K2PbSnAs2 (P3m1)
functional: TM
mh* (harmonic average over directions): 0.363 mₑ

Cs2MgBr4 (I4/mmm), (100) slab, film 8.0 angstroms in thickness
functional: r²SCAN+SOC
electron affinity (EA): 1.63 eV